Calculations on trigonal Co1 Cu2 Ni3 [P3m1] (+1.2% uniaxial strain along [11-20]) with r2SCAN yield a DOS near E$_{F}$ (about ±0.2 eV) of 0.858 states/eV per atom, a spin polarisation in the vicinity of the Fermi level of -64.51 % and a maximum site-projected spin moment of 1.923 μ_B.
With WC, we obtain for cubic Nb1 Pt2 [Fd-3m] a DOS near E$_{F}$ (about ±0.2 eV) of 1.134 states/eV per atom.